DFT results

## amorphous Ga-Zn oxide (Ga:Zn = 1:1), O atom (bonded to 2 Ga and 1 Zn; to 2 Ga and 2 Zn without the defect; 3.69 Å from the defect) at an O vacancy (charge +2; the missing O was bonded to 2 Ga and 1 Zn; nearest metals Zn at 2.1 Å, Ga at 2.1 Å, Ga at 2.5 Å, Ga at 3.1 Å and Ga at 3.7 Å)
DFT-r2SCAN results
remark: not checked against measurements; a learned potential made the glass; includes a lasting rearrangement of the glass; without the cell's charged background, about 0.2 eV higher per unit of positive charge; with the core hole its sign may differ
initial-state O 1s binding energy relative to the average for oxygen in the defect-free film: -0.22 eV
ΔEB(O 1s, initial state) with respect to the same site in the defect-free cell: -0.42 eV

## an O vacancy near the interface of SiO2 on the polar faces of GaN, 3.0 Å into the amorphous SiO2 from interface 1, the Ga face, (0001), of GaN against SiO2, total charge +1, reaction: Si-H-Si → Si-Si + H on a nearby anion
HISS + transition-state theory with a kT/h prefactor results
remark: one path at one site in one model; not checked against measurements
log10 of the ZPE-corrected forward rate constant in s⁻¹ at 125 °C: -17.7
log10 of the ZPE-corrected forward rate constant in s⁻¹ at 400 °C: -5.0

## BeCu in #221, under (110)[1-11] shear, all other stress components relaxed
DFT-PBEsol results
remark: not checked against measurements
engineering shear strain at peak shear stress: 27 %

## adsorbate-free Si(001)-(2x1), band of the umbrella of SiH3 bonded to C (mixed with the antisymmetric deformation of SiH3 bonded to C; one mode per cell) at the reacting site after the step SiH4(g) → SiH3* + H* (at the two atoms of one dimer (bare Si and bare C)), simulation cell of 2.4 nm²
rev-vdW-DF2 results
remark: another conformer than in r2SCAN+rVV10; the product may have lower forms
harmonic vibrational frequency: 893 cm-1

## amorphous InGaZnO4 (cooled at 3 K/ps), random O atom, defect-free
LAK with a full core hole on r²SCAN geometries results
remark: such values missed their lab check; a learned potential made the glass
O K-edge XAS centroid (528–548 eV, 1 eV broadening, calibrated to the measured ZnO peak, averaged over the 4 O sites bonded to 1 In, 1 Ga and 2 Zn): 538.42 eV
normalized first moment of the O K-edge XAS (528 to 548 eV, 1 eV broadening, aligned to the measured ZnO peak), averaged across the 3 sites with bonds to 1 In and 3 Zn: 538.45 eV

## monoclinic hafnia, Hf-site Ti next to an O self-interstitial, charge +1, spin 1/2, about C1 symmetry, nucleus: O with 3 Hf at 2.04 to 2.13 Å and 1 O at 2.33 Å, 2.33 Å from the atom with the most spin
DD-PBE0 on HSE06 geometries results
isotropic ¹⁷O hyperfine constant A_iso: -20.2 MHz
uniaxial hyperfine constant b of the oxygen-17 nucleus (A∥ = a + 2b): -14.7 MHz
quadrupolar coupling constant χ of oxygen-17: 1.00 MHz
N↑ − N↓ in the atom's Voronoi cell: 0.084 electrons

## bare (0001) surface of θ-TaN ending in an Ta layer, ordered monolayer of the thiol C12H26S (R-SH → RS* + ½ H2, R = dodecyl)
rev-vdW-DF2 results
remark: not checked against measurements; the uncoated surface has a lower, rebuilt form; a small difference, which magnifies errors
reaction energy per additional molecule as coverage goes from 3.84 to 4.48 nm⁻² (negative if favourable): -3.9 eV
reaction energy per additional molecule as coverage goes from 4.48 to 5.38 nm⁻² (negative if favourable): -1.9 eV

## amorphous-phase GeS2, reaction Ge-S + H2 → Ge-H + H-S of one molecule with one Ge-S bond, one representative site, d(Ge–S) = 2.22 Å, ∠Ge–S–Ge = 106°, attacked Ge bound to 4 S, leaving S to 2 Ge
transition-state theory on r²SCAN+rVV10 results
remark: not checked against measurements; a learned potential made the glass; may be several orders of magnitude too high; no tunnelling or back reaction
log10 of the first-order rate constant in s⁻¹ at 25 °C for a molecule adjacent to the bond: -23.7
log10 of the reaction rate per bond in s⁻¹ at 25 °C, in equilibrium with the gas at 1 bar: -26.8

## interstitial O atom beneath the Pt(111) surface, O adlayer at 4.2 at./nm² (2 at./cell), most weakly held atom buried at its energetically preferred site no more than 2.15 Å down, rest of the layer still on the surface
rev-vdW-DF2 results
O vibrational frequency (lowest of three modes, frozen lattice): 407 cm-1
O vibrational frequency (second highest of three modes, frozen lattice): 560 cm-1
O local vibrational mode (LVM) frequency, highest of three, host frozen: 598 cm-1

## copper (Cu) in #225, Mn_Cu–F_Cu defect pair, supercell, N_sites = 108
PBEsol on rescaled r²SCAN geometries results
remark: not checked against measurements; only an order of magnitude, with no vibrational entropy
log10 of the equilibrium association constant K = [XY]/([X][Y]) in dilute solution at 100 °C (pair and free-solute concentrations per host atom): 2.9
log10 of the equilibrium association constant K = [XY]/([X][Y]) in dilute solution at 400 °C (pair and free-solute concentrations per host atom): 1.5

## the reactant complex of the gas-phase protolysis Al(CH3O)(CH3)2 + CH3OH → Al(CH3O)2(CH3) + CH4, singlet
ωB97X-D3(BJ) results
d(H–C) for the bond formed by the reaction: 3.55 Å
MBO(H–C) for the bond formed during the reaction: 0.00

## a free-standing (100) film of 12 cation layers cut from α-PbO2-type (Pbcn) GeO2, indexed on a 4.3 × 5.3 × 4.8 Å cell, bare
r²SCAN+rVV10 results
remark: not checked against measurements
average bond distance in metal layer 1 counting inward from the surface (mean of top and bottom): 1.837 Å
average bond distance in metal layer 2 counting inward from the surface (mean of top and bottom): 1.885 Å
average bond distance in metal layer 3 counting inward from the surface (mean of top and bottom): 1.891 Å
average bond distance in metal layer 4 counting inward from the surface (mean of top and bottom): 1.891 Å
average bond distance in metal layer 5 counting inward from the surface (mean of top and bottom): 1.891 Å
average bond distance in metal layer 6 counting inward from the surface (mean of top and bottom): 1.891 Å

## manganese substituted for nickel at the (011) twin boundary in MnP-structured NiSi, solute coverage 3.01 atoms/nm²
r²SCAN + Landauer transport results
remark: this method missed its lab check on pure metals' clean boundaries; the functionals differ widely on the added resistance; what a magnetic solute adds depends strongly on the functional; the functionals differ on the solute's moment; may not be converged
excess specific resistance relative to the clean boundary: 0.33 fΩ m²
RA: 2.17 fΩ m²
average reflection probability R: 55.0 %
Landauer G/A: 0.2539 ×10¹⁵ S/m²

## amorphous SiO2 surface bearing 4.1 OH groups per nm², reaction O-H* + O-GeI3* → (O)2GeI2* + HI (later ligand exchange; following O-H* + GeI4 → O-GeI3* + HI; the grafted Ge is bonded to one O of the surface), surface supercell of 1.45 nm²
r²SCAN+rVV10 results
remark: this method missed its lab check on barriers; one patch of a glass that a learned potential made
forward activation energy: 1.44 eV
activation energy of the reverse reaction starting from the adsorbed products: 0.70 eV

## a 4-atom Fe cluster on monolayer 1T-HfS2, lowest form found, unreacted with the surface
HSE06+D3(BJ)//r²SCAN+rVV10 results
remark: the same calculation in r2SCAN+rVV10 missed its lab check
energy gain per atom on clustering of isolated adatoms (positive if clustering is favorable): -0.42 eV
Eb/n relative to isolated gas-phase atoms (positive = bound): 2.21 eV

## Ni segregant at the O-terminated Ir(111)/SiO2(0001) coincidence interface (SiO2 as α-quartz), site of lowest segregation energy, one solute atom per 0.83 nm², near-coincidence match of 13:4 surface cells, in-plane rotation 13.9°, misfit accommodated by straining SiO2 -0.4% and -0.4%
DFT-r2SCAN results
remark: an idealized interface, with no sites tried inside the SiO2; the partner has distorted
solute-to-nearest-O distance for the Ni solute: 1.86 Å
solute-to-nearest-Ir distance for the Ni solute: 2.42 Å
Bader charge of solute Ni: 0.89 e
Hirshfeld-partitioned magnetic moment of solute Ni: 0.00 μB
Voronoi cell volume of the Ni solute: 10.7 Å³

## MoSi2 in I4/mmm, B trapped at a vacancy of Si, B next to 5 Si and 5 Mo, including the vacancy's formation, B taken from α-rhombohedral B, removed Si referred to the pure element
RPBE on rescaled r²SCAN geometries results
remark: not checked against measurements; vacancy energies converge slowly with the cell's size in this crystal
heat of solution without zero-point correction: 1.56 eV

## beta-gallium(III) oxide in #12, Ga-site Fe next to Ga-site Zn, charge +2, spin 3, on the Ga site with 4 O at a mean 1.84 Å and the Ga site with 6 O at a mean 2.00 Å, about C1 symmetry, nucleus: O with 2 Ga at 1.90 to 2.03 Å and 1 Zn at 1.98 Å, 3.63 Å from the atom with the most spin
PBEsol on HSE06 geometries results
remark: the ground state is unsure; not a gapped ground state in this method
isotropic ¹⁷O hyperfine constant A_iso: -7.30 MHz
uniaxial hyperfine constant b of the oxygen-17 nucleus (A∥ = a + 2b): -13.2 MHz
quadrupolar coupling constant χ of oxygen-17: -4.73 MHz
N↑ − N↓ in the atom's Voronoi cell: 0.516 electrons

## missing Si atom close to the Si4O5N2/Si(001) heterointerface, d_int = 1.0 Å (in Si, from interface #1)
DFT-r2SCAN results
remark: one site in one model; one charge is only metastable; a nearby site is lower; a lower state of another sort isn't counted; the same calculation in HSE06 missed its lab check
trap energy ET − EV for the 0/-1 transition, referenced to the Si valence band: 1.06 eV
trap energy ET − EV for the -1/-2 transition, referenced to the Si valence band: 1.18 eV

## one H2O molecule on free-standing graphene with a trivacancy, dissociated and chemically bound to the sheet
r²SCAN+rVV10 results
remark: bonds of the sheet break open; one such state, which may not be the lowest
centre-of-mass height above the mid-plane of the sheet: 0.93 Å
COM-to-defect-center distance projected onto the sheet plane: 0.34 Å
Bader charge of the molecule's atoms together: -0.88 e
min. r(O_mol···C_sheet): 1.25 Å
min. r(H_mol···C_sheet): 1.07 Å
longest O-H distance between the molecule's formerly bonded atoms: 2.476 Å

## oxidative-addition intermediate for Ru(CH2CHCH2)2(g) + SiH2Cl2(g) → Ru(CH2CHCH2)2(SiH2Cl)Cl(g), singlet state, old and new bonds both present
PW6B95-D3(BJ)//ωB97X-D3(BJ) results
remark: not checked against measurements
H − H(separated reactants) at 298 K: -141.7 kJ/mol

## Al2O3 (amorphous, 7.2 surface OH per nm²), C atom (bonded to 3 H and N; one of 4 alike) of intact adsorbed Hf(NEtMe)4, coverage 0.45 × 10¹⁴ cm⁻²
PBEsol ΔSCF on r²SCAN+rVV10 geometries results
remark: not checked against measurements; one small patch, and a learned potential made the glass; the surface is metastable, as it has a lower form; at best metastable, as a reacted form is lower
core-level shift of C 1s, referenced to C bonded to 3 H and N in isolated Hf(NEtMe)4, mean of 4 such atoms: -0.22 eV

## monoclinic zirconium dioxide in #14, Zr-site Hf next to Zr-site Si, charge 0, atom: O with 1 Si at 1.64 Å, 1 Zr at 2.19 Å and 1 Hf at 2.21 Å, 1.6 Å from the defect
PBEsol ΔSCF on r²SCAN geometries results
remark: such values missed their lab check
O 1s core-level shift relative to the same site in the perfect crystal: 1.03 eV
O 1s binding energy minus its site-averaged value in the defect-free lattice: 0.80 eV

## surface reaction CHCHCHCHCHCCHCH* → CHCHCCHCH* + CHCHCH* on η2 CuAl(001) (Al/Cu termination, b < c < a setting)
RPBE//rev-vdW-DF2 results
remark: not checked against measurements
ΔE_rxn (species adsorbed separately): -0.24 eV